Simulation summary

Compound; Case; Functional; Maximum C-O bond length within the adsorbate [Å]
Rh(C2H4)2(acac) adsorbed on Rh(111) precovered with 1.3 acac per nm²; 1.57 nm² cell, acac: acetylacetonate; rev-vdW-DF2; 1.40